Relaxed structures from a DFT study of a neutral Sb atom on Ge's site in clean Ge(001)-2×1

They can include metastable forms and reference structures, such as a clean host or a free molecule. Learned potentials proposed many of the starting structures, and made any amorphous part.

A slab (Ge111H16Sb), relaxed in r2SCAN+rVV10 with the first 32 atoms held:
128
Lattice="11.3144 0 0 0 11.3144 0 0 0 32.5" pbc="T T F"
H 3.415 0.586 6
H 9.072 0.586 6
H 5.071 2.242 6
H 10.728 2.242 6
H 0.586 3.415 6
H 6.244 3.415 6
H 2.242 5.071 6
H 7.899 5.071 6
H 3.415 6.244 6
H 9.072 6.244 6
H 5.071 7.899 6
H 10.728 7.899 6
H 0.586 9.072 6
H 6.244 9.072 6
H 2.242 10.728 6
H 7.899 10.728 6
Ge 4.243 1.414 7
Ge 9.9 1.414 7
Ge 1.414 4.243 7
Ge 7.072 4.243 7
Ge 4.243 7.072 7
Ge 9.9 7.072 7
Ge 1.414 9.9 7
Ge 7.072 9.9 7
Ge 0 0 8.414
Ge 5.657 0 8.414
Ge 2.829 2.829 8.414
Ge 8.486 2.829 8.414
Ge 0 5.657 8.414
Ge 5.657 5.657 8.414
Ge 2.829 8.486 8.414
Ge 8.486 8.486 8.414
Ge 1.414 1.415 9.818
Ge 7.071 1.414 9.824
Ge 4.243 4.243 9.824
Ge 9.9 4.243 9.818
Ge 1.414 7.071 9.824
Ge 7.072 7.072 9.818
Ge 4.243 9.9 9.818
Ge 9.9 9.9 9.825
Ge 2.828 0 11.226
Ge 8.486 0 11.238
Ge 0 2.829 11.226
Ge 5.657 2.828 11.237
Ge 2.829 5.657 11.238
Ge 8.486 5.657 11.226
Ge 0 8.486 11.238
Ge 5.657 8.486 11.226
Ge 4.237 1.409 12.645
Ge 9.905 1.42 12.645
Ge 1.409 4.238 12.645
Ge 7.076 4.247 12.643
Ge 4.248 7.077 12.645
Ge 9.895 7.067 12.645
Ge 1.419 9.905 12.644
Ge 7.066 9.895 12.645
Ge 0.005 0.005 14.057
Ge 2.819 2.819 14.057
Ge 8.494 2.838 14.057
Ge 5.663 5.661 14.055
Ge 11.31 5.653 14.057
Ge 2.837 8.496 14.058
Ge 8.477 8.477 14.058
Ge 5.651 11.309 14.058
Ge 7.074 1.416 15.449
Ge 4.242 4.241 15.447
Ge 1.411 1.411 15.492
Ge 9.901 4.246 15.49
Ge 1.415 7.076 15.45
Ge 7.069 7.067 15.49
Ge 4.244 9.903 15.493
Ge 9.898 9.898 15.45
Ge 2.831 5.658 16.849
Ge 2.827 0 16.916
Ge 5.658 2.829 16.852
Ge 11.309 2.827 16.911
Ge 8.489 5.661 16.915
Ge 0 8.489 16.857
Ge 5.656 8.482 16.912
Ge 8.484 11.313 16.855
Ge 4.266 1.438 18.298
Ge 9.875 1.391 18.3
Ge 7.053 4.221 18.294
Ge 1.435 4.267 18.286
Ge 4.217 7.051 18.299
Ge 9.921 7.1 18.303
Ge 1.392 9.878 18.305
Ge 7.096 9.913 18.296
Ge 5.676 0.009 19.703
Ge 8.443 2.791 19.715
Ge 2.86 2.871 19.703
Ge 5.641 5.638 19.704
Ge 0.031 5.684 19.703
Ge 2.785 8.441 19.722
Ge 8.531 8.533 19.729
Ge 11.289 11.294 19.716
Ge 1.422 1.43 21.035
Ge 9.91 4.227 21.024
Ge 7.069 7.091 21.044
Ge 4.226 9.889 21.043
Ge 7.074 1.374 21.206
Ge 4.237 4.276 21.196
Ge 1.396 7.059 21.229
Ge 9.916 9.92 21.239
Ge 0.013 2.843 22.427
Ge 8.559 5.711 22.384
Ge 5.664 8.501 22.441
Ge 2.806 11.305 22.418
Ge 5.55 2.728 22.593
Ge 8.496 0.012 22.699
Ge 2.826 5.656 22.679
Ge 0.001 8.487 22.689
Ge 4.055 1.406 24.03
Ge 9.912 1.563 24.015
Ge 1.469 4.088 24.017
Ge 9.777 7.093 24.042
Ge 4.154 7.269 24.007
Ge 7.1 9.776 24.032
Ge 1.552 9.877 24.02
Sb 7.177 4.219 24.087
Ge 0.723 0.703 24.772
Ge 10.677 4.969 24.789
Ge 6.303 6.563 24.835
Ge 4.946 10.6 24.774
Ge 2.384 2.384 25.641
Ge 3.246 8.954 25.635
Ge 9.108 3.232 25.743
Ge 8.093 8.102 25.651

A slab (Ge111H16Sb, net moment 1 μB), relaxed in r2SCAN+rVV10 with the first 32 atoms held:
128
Lattice="11.3144 0 0 0 11.3144 0 0 0 32.5" pbc="T T F"
H 3.415 0.586 6
H 9.072 0.586 6
H 5.071 2.242 6
H 10.728 2.242 6
H 0.586 3.415 6
H 6.244 3.415 6
H 2.242 5.071 6
H 7.899 5.071 6
H 3.415 6.244 6
H 9.072 6.244 6
H 5.071 7.899 6
H 10.728 7.899 6
H 0.586 9.072 6
H 6.244 9.072 6
H 2.242 10.728 6
H 7.899 10.728 6
Ge 4.243 1.414 7
Ge 9.9 1.414 7
Ge 1.414 4.243 7
Ge 7.072 4.243 7
Ge 4.243 7.072 7
Ge 9.9 7.072 7
Ge 1.414 9.9 7
Ge 7.072 9.9 7
Ge 0 0 8.414
Ge 5.657 0 8.414
Ge 2.829 2.829 8.414
Ge 8.486 2.829 8.414
Ge 0 5.657 8.414
Ge 5.657 5.657 8.414
Ge 2.829 8.486 8.414
Ge 8.486 8.486 8.414
Ge 1.414 1.414 9.817
Ge 7.071 1.414 9.824
Ge 4.243 4.243 9.825
Ge 9.9 4.243 9.818
Ge 1.415 7.071 9.825
Ge 7.072 7.072 9.817
Ge 4.243 9.9 9.818
Ge 9.9 9.9 9.825
Ge 2.828 0 11.225
Ge 8.486 0 11.238
Ge 0.001 2.829 11.225
Ge 5.656 2.828 11.238
Ge 2.829 5.657 11.24
Ge 8.486 5.658 11.225
Ge 0 8.486 11.239
Ge 5.658 8.486 11.225
Ge 4.237 1.409 12.644
Ge 9.906 1.42 12.643
Ge 1.409 4.237 12.645
Ge 7.076 4.249 12.642
Ge 4.25 7.077 12.645
Ge 9.895 7.066 12.645
Ge 1.419 9.906 12.645
Ge 7.066 9.895 12.644
Ge 0.006 0.007 14.058
Ge 2.82 2.819 14.058
Ge 8.494 2.839 14.053
Ge 11.308 5.649 14.057
Ge 5.665 5.663 14.058
Ge 2.839 8.496 14.056
Ge 8.477 8.478 14.057
Ge 5.65 11.308 14.056
Ge 7.071 1.419 15.442
Ge 4.24 4.242 15.449
Ge 1.418 7.073 15.443
Ge 9.898 9.899 15.448
Ge 1.414 1.412 15.495
Ge 9.9 4.244 15.492
Ge 7.072 7.069 15.494
Ge 4.245 9.901 15.494
Ge 8.48 0.004 16.846
Ge 0.003 8.484 16.846
Ge 0 2.83 16.915
Ge 5.658 2.829 16.851
Ge 2.828 5.66 16.852
Ge 8.491 5.66 16.919
Ge 5.654 8.479 16.916
Ge 2.829 11.312 16.919
Ge 4.265 1.442 18.299
Ge 9.876 1.388 18.294
Ge 7.043 4.228 18.296
Ge 1.433 4.273 18.295
Ge 4.216 7.046 18.306
Ge 9.939 7.092 18.3
Ge 1.397 9.864 18.297
Ge 7.094 9.921 18.289
Ge 5.667 0.007 19.706
Ge 8.449 2.8 19.702
Ge 2.864 2.879 19.706
Ge 5.627 5.63 19.722
Ge 0.044 5.693 19.73
Ge 2.779 8.431 19.728
Ge 8.534 8.528 19.698
Ge 11.287 11.274 19.699
Ge 1.407 1.423 21.003
Ge 9.892 4.242 21.032
Ge 7.064 7.117 21.016
Ge 4.226 9.876 21.045
Ge 7.071 1.394 21.185
Ge 4.212 4.282 21.235
Ge 9.93 9.888 21.222
Ge 1.429 7.047 21.272
Ge 2.803 0.006 22.406
Ge 0.062 2.887 22.406
Ge 8.554 5.77 22.381
Ge 5.629 8.463 22.447
Ge 5.576 2.735 22.6
Ge 8.478 11.297 22.635
Ge 11.312 8.474 22.713
Ge 2.857 5.678 22.777
Ge 4.066 1.409 24.025
Ge 10.014 1.405 23.969
Ge 1.602 9.827 24.027
Ge 7.088 9.786 24.003
Ge 1.381 4.145 24.054
Sb 7.037 4.405 24.085
Ge 9.878 6.97 24.067
Ge 4.38 7.148 24.086
Ge 0.857 0.684 24.826
Ge 9.435 3.591 24.85
Ge 4.933 10.577 24.797
Ge 7.925 7.876 25.292
Ge 2.431 2.464 25.626
Ge 11.041 5.305 25.567
Ge 3.303 8.865 25.584
Ge 5.994 6.218 25.809

A slab (Ge111H16Sb, net moment 1 μB), relaxed in r2SCAN+rVV10 with the first 32 atoms held:
128
Lattice="11.3144 0 0 0 11.3144 0 0 0 32.5" pbc="T T F"
H 3.415 0.586 6
H 9.072 0.586 6
H 5.071 2.242 6
H 10.728 2.242 6
H 0.586 3.415 6
H 6.244 3.415 6
H 2.242 5.071 6
H 7.899 5.071 6
H 3.415 6.244 6
H 9.072 6.244 6
H 5.071 7.899 6
H 10.728 7.899 6
H 0.586 9.072 6
H 6.244 9.072 6
H 2.242 10.728 6
H 7.899 10.728 6
Ge 4.243 1.414 7
Ge 9.9 1.414 7
Ge 1.414 4.243 7
Ge 7.072 4.243 7
Ge 4.243 7.072 7
Ge 9.9 7.072 7
Ge 1.414 9.9 7
Ge 7.072 9.9 7
Ge 0 0 8.414
Ge 5.657 0 8.414
Ge 2.829 2.829 8.414
Ge 8.486 2.829 8.414
Ge 0 5.657 8.414
Ge 5.657 5.657 8.414
Ge 2.829 8.486 8.414
Ge 8.486 8.486 8.414
Ge 1.414 1.415 9.818
Ge 7.071 1.414 9.824
Ge 4.243 4.243 9.825
Ge 9.9 4.243 9.818
Ge 1.414 7.071 9.825
Ge 7.072 7.072 9.818
Ge 4.243 9.9 9.818
Ge 9.9 9.9 9.824
Ge 2.828 0 11.225
Ge 8.485 0 11.238
Ge 0 2.829 11.226
Ge 5.656 2.828 11.238
Ge 2.829 5.657 11.239
Ge 8.486 5.657 11.226
Ge 0 8.485 11.238
Ge 5.657 8.486 11.226
Ge 4.237 1.408 12.644
Ge 9.905 1.42 12.644
Ge 1.409 4.238 12.645
Ge 7.076 4.248 12.642
Ge 4.249 7.077 12.645
Ge 9.896 7.066 12.645
Ge 1.419 9.905 12.643
Ge 7.066 9.895 12.645
Ge 0.005 0.005 14.055
Ge 2.818 2.817 14.057
Ge 8.495 2.839 14.054
Ge 5.663 5.661 14.057
Ge 11.31 5.653 14.059
Ge 2.838 8.497 14.055
Ge 8.476 8.475 14.056
Ge 5.65 11.308 14.058
Ge 7.073 1.42 15.445
Ge 4.239 4.24 15.446
Ge 1.419 7.078 15.447
Ge 9.898 9.897 15.446
Ge 1.411 1.409 15.493
Ge 9.901 4.245 15.491
Ge 7.07 7.067 15.492
Ge 4.244 9.901 15.494
Ge 2.83 5.658 16.85
Ge 8.481 11.313 16.845
Ge 2.828 -0.001 16.919
Ge 5.656 2.829 16.851
Ge 11.311 2.827 16.912
Ge 8.489 5.658 16.918
Ge 0.001 8.489 16.851
Ge 5.654 8.479 16.914
Ge 4.267 1.439 18.299
Ge 9.871 1.387 18.292
Ge 7.045 4.223 18.297
Ge 1.435 4.267 18.289
Ge 4.219 7.043 18.303
Ge 9.931 7.095 18.299
Ge 1.393 9.873 18.304
Ge 7.092 9.92 18.289
Ge 5.669 0.007 19.706
Ge 8.431 2.778 19.706
Ge 2.875 2.886 19.704
Ge 5.638 5.632 19.722
Ge 0.034 5.681 19.714
Ge 2.78 8.429 19.72
Ge 8.535 8.536 19.704
Ge 11.287 11.295 19.71
Ge 1.423 1.443 21.012
Ge 9.885 4.225 21.012
Ge 7.071 7.12 21.024
Ge 4.227 9.872 21.034
Ge 7.059 1.375 21.21
Ge 4.232 4.274 21.232
Ge 1.416 7.036 21.245
Ge 9.914 9.912 21.225
Ge 0 2.842 22.415
Ge 8.503 5.691 22.373
Ge 5.617 8.457 22.449
Ge 2.797 11.303 22.396
Ge 5.577 2.741 22.628
Ge 8.493 0 22.679
Ge 2.865 5.69 22.739
Ge 0.007 8.486 22.67
Ge 4.054 1.385 24.014
Ge 9.895 1.554 24.006
Ge 1.487 4.071 24.015
Ge 9.811 7.039 24.003
Ge 1.57 9.85 24.015
Ge 7.072 9.788 24.011
Sb 7.098 4.322 24.123
Ge 4.355 7.151 24.085
Ge 0.709 0.674 24.795
Ge 10.661 4.898 24.809
Ge 4.91 10.559 24.806
Ge 7.843 7.829 25.291
Ge 2.393 2.364 25.631
Ge 3.258 8.861 25.588
Ge 9.005 3.201 25.697
Ge 5.939 6.128 25.764

A slab (Ge111H16Sb, net moment 1 μB), relaxed in r2SCAN+rVV10 with the first 32 atoms held:
128
Lattice="11.3144 0 0 0 11.3144 0 0 0 32.5" pbc="T T F"
H 3.415 0.586 6
H 9.072 0.586 6
H 5.071 2.242 6
H 10.728 2.242 6
H 0.586 3.415 6
H 6.244 3.415 6
H 2.242 5.071 6
H 7.899 5.071 6
H 3.415 6.244 6
H 9.072 6.244 6
H 5.071 7.899 6
H 10.728 7.899 6
H 0.586 9.072 6
H 6.244 9.072 6
H 2.242 10.728 6
H 7.899 10.728 6
Ge 4.243 1.414 7
Ge 9.9 1.414 7
Ge 1.414 4.243 7
Ge 7.072 4.243 7
Ge 4.243 7.072 7
Ge 9.9 7.072 7
Ge 1.414 9.9 7
Ge 7.072 9.9 7
Ge 0 0 8.414
Ge 5.657 0 8.414
Ge 2.829 2.829 8.414
Ge 8.486 2.829 8.414
Ge 0 5.657 8.414
Ge 5.657 5.657 8.414
Ge 2.829 8.486 8.414
Ge 8.486 8.486 8.414
Ge 1.415 1.415 9.818
Ge 7.071 1.414 9.825
Ge 4.243 4.243 9.825
Ge 9.9 4.243 9.818
Ge 1.414 7.071 9.824
Ge 7.072 7.072 9.818
Ge 4.243 9.9 9.818
Ge 9.9 9.9 9.824
Ge 2.829 0 11.225
Ge 8.486 0 11.238
Ge 0 2.829 11.225
Ge 5.657 2.828 11.239
Ge 2.829 5.657 11.239
Ge 8.485 5.657 11.225
Ge 0 8.485 11.238
Ge 5.657 8.486 11.225
Ge 4.238 1.408 12.645
Ge 9.906 1.419 12.643
Ge 1.409 4.237 12.645
Ge 7.077 4.248 12.644
Ge 4.248 7.076 12.644
Ge 9.895 7.066 12.644
Ge 1.419 9.905 12.643
Ge 7.066 9.895 12.644
Ge 0.005 0.005 14.056
Ge 2.818 2.817 14.057
Ge 8.496 2.838 14.055
Ge 5.662 5.662 14.057
Ge 11.308 5.651 14.057
Ge 2.839 8.496 14.055
Ge 8.476 8.475 14.056
Ge 5.651 11.308 14.058
Ge 7.075 1.418 15.445
Ge 4.24 4.24 15.447
Ge 1.417 7.076 15.445
Ge 9.897 9.897 15.445
Ge 1.411 1.41 15.493
Ge 9.902 4.244 15.493
Ge 7.069 7.068 15.492
Ge 4.245 9.902 15.493
Ge 8.485 0 16.847
Ge 5.657 2.828 16.85
Ge 2.827 5.657 16.848
Ge 0 8.486 16.848
Ge 2.829 0 16.917
Ge 0 2.828 16.917
Ge 8.484 5.655 16.915
Ge 5.656 8.483 16.915
Ge 4.267 1.44 18.297
Ge 9.874 1.39 18.296
Ge 7.045 4.218 18.299
Ge 1.441 4.265 18.297
Ge 4.218 7.043 18.296
Ge 9.926 7.092 18.293
Ge 1.391 9.873 18.298
Ge 7.093 9.925 18.293
Ge 5.677 0.022 19.71
Ge 8.435 2.779 19.712
Ge 2.887 2.887 19.714
Ge 5.629 5.63 19.714
Ge 0.024 5.676 19.709
Ge 2.781 8.431 19.712
Ge 8.534 8.533 19.701
Ge 11.294 11.295 19.711
Ge 1.434 1.442 21.015
Ge 9.876 4.236 21.022
Ge 7.084 7.094 21.011
Ge 4.228 9.88 21.022
Ge 7.043 1.402 21.227
Ge 4.261 4.258 21.247
Ge 1.405 7.04 21.226
Ge 9.912 9.91 21.217
Ge 2.822 0 22.406
Ge 11.307 2.831 22.408
Ge 8.44 5.637 22.399
Ge 5.63 8.449 22.406
Ge 8.492 0.004 22.662
Ge 5.665 2.827 22.704
Ge 2.831 5.662 22.704
Ge 0.008 8.489 22.661
Ge 4.081 1.438 24.013
Ge 9.875 1.558 24.007
Ge 1.459 4.067 24.019
Ge 7.214 4.255 24
Ge 9.817 7.01 23.956
Ge 4.259 7.209 24.003
Ge 7.031 9.801 23.968
Ge 1.562 9.869 24.008
Ge 0.696 0.69 24.796
Ge 10.614 4.866 24.803
Ge 4.887 10.595 24.805
Ge 7.931 7.908 25.266
Ge 2.39 2.372 25.627
Ge 8.88 3.235 25.593
Sb 6.014 6.008 25.61
Ge 3.24 8.876 25.595

A slab (Ge111H16Sb, net moment 1 μB), relaxed in r2SCAN+rVV10 with the first 32 atoms held:
128
Lattice="11.3144 0 0 0 11.3144 0 0 0 32.5" pbc="T T F"
H 3.415 0.586 6
H 9.072 0.586 6
H 5.071 2.242 6
H 10.728 2.242 6
H 0.586 3.415 6
H 6.244 3.415 6
H 2.242 5.071 6
H 7.899 5.071 6
H 3.415 6.244 6
H 9.072 6.244 6
H 5.071 7.899 6
H 10.728 7.899 6
H 0.586 9.072 6
H 6.244 9.072 6
H 2.242 10.728 6
H 7.899 10.728 6
Ge 4.243 1.414 7
Ge 9.9 1.414 7
Ge 1.414 4.243 7
Ge 7.072 4.243 7
Ge 4.243 7.072 7
Ge 9.9 7.072 7
Ge 1.414 9.9 7
Ge 7.072 9.9 7
Ge 0 0 8.414
Ge 5.657 0 8.414
Ge 2.829 2.829 8.414
Ge 8.486 2.829 8.414
Ge 0 5.657 8.414
Ge 5.657 5.657 8.414
Ge 2.829 8.486 8.414
Ge 8.486 8.486 8.414
Ge 1.414 1.415 9.818
Ge 7.072 1.414 9.824
Ge 4.242 4.243 9.824
Ge 9.9 4.243 9.818
Ge 1.414 7.071 9.825
Ge 7.072 7.072 9.818
Ge 4.243 9.9 9.818
Ge 9.9 9.9 9.824
Ge 2.828 0 11.226
Ge 8.485 0 11.238
Ge 0 2.828 11.226
Ge 5.657 2.828 11.237
Ge 2.828 5.657 11.239
Ge 8.486 5.657 11.226
Ge 0 8.485 11.238
Ge 5.657 8.486 11.226
Ge 4.238 1.41 12.643
Ge 9.906 1.419 12.644
Ge 1.409 4.237 12.646
Ge 7.075 4.248 12.642
Ge 4.248 7.077 12.645
Ge 9.896 7.066 12.644
Ge 1.419 9.905 12.644
Ge 7.066 9.895 12.645
Ge 0.004 0.003 14.057
Ge 2.819 2.818 14.058
Ge 8.495 2.839 14.054
Ge 5.662 5.661 14.056
Ge 11.309 5.652 14.059
Ge 2.838 8.496 14.056
Ge 8.476 8.475 14.057
Ge 5.65 11.31 14.056
Ge 7.074 1.418 15.444
Ge 4.238 4.242 15.449
Ge 1.418 7.075 15.448
Ge 9.897 9.894 15.448
Ge 1.413 1.409 15.492
Ge 9.899 4.245 15.492
Ge 7.069 7.065 15.492
Ge 4.243 9.903 15.492
Ge 5.658 2.83 16.849
Ge 8.481 11.313 16.847
Ge 0 2.828 16.909
Ge 2.829 5.659 16.856
Ge 8.487 5.658 16.92
Ge 0 8.482 16.853
Ge 5.654 8.483 16.909
Ge 2.825 11.31 16.92
Ge 4.267 1.44 18.294
Ge 9.879 1.386 18.287
Ge 7.043 4.221 18.299
Ge 1.428 4.271 18.295
Ge 4.218 7.053 18.302
Ge 9.928 7.092 18.304
Ge 1.391 9.867 18.304
Ge 7.095 9.915 18.291
Ge 8.458 2.794 19.7
Ge 2.864 2.872 19.699
Ge 0.022 5.677 19.728
Ge 5.652 5.657 19.715
Ge 2.777 8.432 19.729
Ge 8.532 8.53 19.711
Ge 5.655 11.31 19.699
Ge 11.287 11.288 19.709
Ge 1.42 1.43 21.016
Ge 9.877 4.236 21.049
Ge 7.097 7.105 21.051
Ge 4.233 9.864 21.052
Ge 7.122 1.32 21.162
Ge 4.175 4.341 21.189
Ge 9.917 9.904 21.227
Ge 1.402 7.043 21.25
Ge 0.001 2.822 22.417
Ge 8.464 5.647 22.441
Ge 2.792 11.294 22.402
Ge 5.617 8.436 22.454
Ge 0.001 8.486 22.681
Ge 8.507 11.294 22.701
Sb 5.687 2.85 22.79
Ge 2.834 5.702 22.76
Ge 9.859 1.585 24.022
Ge 1.449 4.067 24.014
Ge 9.808 7.057 24.02
Ge 7.055 9.774 24.017
Ge 1.558 9.855 24.024
Ge 3.966 1.324 24.119
Ge 4.372 7.117 24.097
Ge 7.24 4.49 24.217
Ge 0.661 0.674 24.817
Ge 10.626 4.912 24.817
Ge 4.896 10.509 24.854
Ge 7.831 7.816 25.3
Ge 8.927 3.273 25.65
Ge 3.234 8.814 25.591
Ge 2.318 2.384 25.688
Ge 5.986 6.055 25.722

A slab (Ge111H16Sb, net moment 1 μB), relaxed in r2SCAN+rVV10 with the first 32 atoms held:
128
Lattice="11.3144 0 0 0 11.3144 0 0 0 32.5" pbc="T T F"
H 3.415 0.586 6
H 9.072 0.586 6
H 5.071 2.242 6
H 10.728 2.242 6
H 0.586 3.415 6
H 6.244 3.415 6
H 2.242 5.071 6
H 7.899 5.071 6
H 3.415 6.244 6
H 9.072 6.244 6
H 5.071 7.899 6
H 10.728 7.899 6
H 0.586 9.072 6
H 6.244 9.072 6
H 2.242 10.728 6
H 7.899 10.728 6
Ge 4.243 1.414 7
Ge 9.9 1.414 7
Ge 1.414 4.243 7
Ge 7.072 4.243 7
Ge 4.243 7.072 7
Ge 9.9 7.072 7
Ge 1.414 9.9 7
Ge 7.072 9.9 7
Ge 0 0 8.414
Ge 5.657 0 8.414
Ge 2.829 2.829 8.414
Ge 8.486 2.829 8.414
Ge 0 5.657 8.414
Ge 5.657 5.657 8.414
Ge 2.829 8.486 8.414
Ge 8.486 8.486 8.414
Ge 1.414 1.415 9.817
Ge 7.071 1.414 9.825
Ge 4.243 4.243 9.825
Ge 9.901 4.242 9.817
Ge 1.414 7.071 9.825
Ge 7.071 7.072 9.817
Ge 4.243 9.9 9.817
Ge 9.9 9.9 9.825
Ge 2.828 0 11.224
Ge 8.485 0 11.239
Ge 0 2.828 11.225
Ge 5.657 2.829 11.24
Ge 2.829 5.657 11.24
Ge 8.486 5.657 11.222
Ge 0 8.485 11.239
Ge 5.657 8.486 11.225
Ge 4.236 1.408 12.645
Ge 9.906 1.419 12.644
Ge 1.409 4.236 12.646
Ge 7.078 4.251 12.642
Ge 4.249 7.077 12.645
Ge 9.894 7.064 12.643
Ge 1.42 9.906 12.643
Ge 7.065 9.895 12.645
Ge 0.007 0.005 14.057
Ge 2.817 2.816 14.059
Ge 8.497 2.841 14.053
Ge 5.665 5.663 14.056
Ge 11.307 5.65 14.057
Ge 2.84 8.498 14.056
Ge 8.474 8.473 14.055
Ge 5.649 11.308 14.059
Ge 7.072 1.424 15.44
Ge 4.243 4.239 15.444
Ge 1.417 7.075 15.441
Ge 9.897 9.893 15.441
Ge 1.411 1.409 15.498
Ge 9.904 4.243 15.496
Ge 7.066 7.07 15.497
Ge 4.243 9.903 15.498
Ge 8.482 0 16.833
Ge 2.831 5.658 16.84
Ge 0.002 8.485 16.846
Ge 2.828 0 16.926
Ge 0.001 2.827 16.923
Ge 5.655 2.827 16.853
Ge 8.483 5.654 16.917
Ge 5.653 8.485 16.924
Ge 4.268 1.44 18.307
Ge 9.87 1.376 18.29
Ge 7.041 4.221 18.301
Ge 1.457 4.264 18.293
Ge 4.206 7.045 18.301
Ge 9.928 7.091 18.291
Ge 1.389 9.868 18.302
Ge 7.089 9.944 18.291
Ge 5.674 0.025 19.729
Ge 8.411 2.749 19.702
Ge 2.894 2.889 19.726
Ge 5.607 5.617 19.718
Ge 0.054 5.694 19.7
Ge 2.773 8.433 19.727
Ge 8.552 8.561 19.684
Ge 11.289 11.287 19.713
Ge 9.966 4.142 20.944
Ge 7.003 7.196 20.948
Ge 1.44 1.425 21.008
Ge 4.221 9.881 21.038
Ge 9.91 9.916 21.239
Ge 7.035 1.402 21.263
Ge 4.253 4.258 21.283
Ge 1.413 7.037 21.261
Ge 2.815 0 22.41
Ge 0.024 2.793 22.429
Sb 8.434 5.619 22.463
Ge 5.586 8.462 22.463
Ge 5.658 2.829 22.749
Ge 0.013 8.499 22.685
Ge 8.482 11.311 22.691
Ge 2.851 5.682 22.75
Ge 4.056 1.432 24.02
Ge 9.867 1.556 24.026
Ge 1.44 4.08 24.02
Ge 7.035 9.796 24.017
Ge 1.579 9.868 24.023
Ge 4.357 7.117 24.098
Ge 7.03 4.269 24.249
Ge 9.858 7.129 24.168
Ge 0.693 0.684 24.812
Ge 10.598 4.887 24.834
Ge 4.879 10.59 24.811
Ge 7.766 7.821 25.311
Ge 2.371 2.38 25.635
Ge 8.891 3.237 25.626
Ge 3.266 8.856 25.586
Ge 5.95 6.015 25.711

A slab (Ge111H16Sb, net moment 1 μB), relaxed in r2SCAN+rVV10 with the first 32 atoms held:
128
Lattice="11.3144 0 0 0 11.3144 0 0 0 32.5" pbc="T T F"
H 3.415 0.586 6
H 9.072 0.586 6
H 5.071 2.242 6
H 10.728 2.242 6
H 0.586 3.415 6
H 6.244 3.415 6
H 2.242 5.071 6
H 7.899 5.071 6
H 3.415 6.244 6
H 9.072 6.244 6
H 5.071 7.899 6
H 10.728 7.899 6
H 0.586 9.072 6
H 6.244 9.072 6
H 2.242 10.728 6
H 7.899 10.728 6
Ge 4.243 1.414 7
Ge 9.9 1.414 7
Ge 1.414 4.243 7
Ge 7.072 4.243 7
Ge 4.243 7.072 7
Ge 9.9 7.072 7
Ge 1.414 9.9 7
Ge 7.072 9.9 7
Ge 0 0 8.414
Ge 5.657 0 8.414
Ge 2.829 2.829 8.414
Ge 8.486 2.829 8.414
Ge 0 5.657 8.414
Ge 5.657 5.657 8.414
Ge 2.829 8.486 8.414
Ge 8.486 8.486 8.414
Ge 1.414 1.414 9.818
Ge 7.071 1.414 9.825
Ge 4.243 4.243 9.823
Ge 9.9 4.243 9.818
Ge 1.414 7.071 9.825
Ge 7.072 7.072 9.818
Ge 4.243 9.9 9.818
Ge 9.9 9.9 9.824
Ge 2.828 0 11.226
Ge 8.486 -0.001 11.238
Ge 0 2.828 11.226
Ge 5.656 2.829 11.237
Ge 2.829 5.656 11.237
Ge 8.486 5.658 11.226
Ge -0.001 8.486 11.238
Ge 5.658 8.486 11.226
Ge 4.236 1.41 12.644
Ge 9.906 1.418 12.644
Ge 1.41 4.236 12.644
Ge 7.075 4.249 12.643
Ge 4.249 7.075 12.643
Ge 9.895 7.066 12.645
Ge 1.418 9.906 12.644
Ge 7.066 9.895 12.645
Ge 0.004 0.003 14.06
Ge 2.816 2.816 14.06
Ge 8.493 2.838 14.052
Ge 5.664 5.664 14.059
Ge 11.312 5.651 14.055
Ge 2.838 8.493 14.052
Ge 8.476 8.476 14.059
Ge 5.651 11.312 14.055
Ge 7.077 1.416 15.447
Ge 4.24 4.24 15.446
Ge 1.416 7.077 15.447
Ge 1.409 1.409 15.499
Ge 9.901 4.244 15.484
Ge 7.069 7.069 15.498
Ge 4.244 9.901 15.484
Ge 9.896 9.896 15.452
Ge 5.658 2.83 16.849
Ge 2.829 5.658 16.849
Ge 11.3 2.824 16.915
Ge 8.497 5.658 16.914
Ge 5.658 8.497 16.914
Ge 11.313 8.482 16.855
Ge 2.824 11.3 16.915
Ge 8.482 11.313 16.855
Ge 4.287 1.41 18.284
Ge 9.866 1.387 18.308
Ge 7.072 4.202 18.29
Ge 1.41 4.287 18.284
Ge 4.202 7.071 18.29
Ge 9.928 7.094 18.31
Ge 1.387 9.866 18.308
Ge 7.094 9.928 18.31
Ge 2.801 2.801 19.634
Ge 5.724 5.724 19.649
Ge 5.676 0.013 19.74
Ge 8.44 2.776 19.74
Ge 0.013 5.675 19.74
Ge 2.776 8.439 19.74
Ge 8.538 8.538 19.72
Ge 11.279 11.279 19.717
Ge 1.406 1.407 21.041
Ge 9.869 4.234 21.056
Ge 7.118 7.12 21.079
Ge 4.233 9.87 21.056
Ge 9.91 9.91 21.241
Ge 7.062 1.382 21.255
Sb 4.26 4.259 21.3
Ge 1.382 7.061 21.255
Ge 11.31 2.825 22.426
Ge 2.825 11.31 22.425
Ge 8.441 5.61 22.465
Ge 5.609 8.442 22.466
Ge 11.304 8.496 22.703
Ge 8.497 11.303 22.703
Ge 5.784 2.744 22.878
Ge 2.745 5.784 22.878
Ge 9.866 1.573 24.037
Ge 9.785 7.046 24.028
Ge 7.048 9.784 24.029
Ge 1.573 9.866 24.037
Ge 4.063 1.406 24.057
Ge 1.408 4.062 24.058
Ge 7.148 4.378 24.145
Ge 4.379 7.148 24.146
Ge 0.69 0.689 24.818
Ge 10.569 4.896 24.842
Ge 4.899 10.568 24.843
Ge 7.795 7.794 25.284
Ge 8.865 3.254 25.625
Ge 3.255 8.865 25.625
Ge 2.378 2.376 25.661
Ge 5.993 5.993 25.694
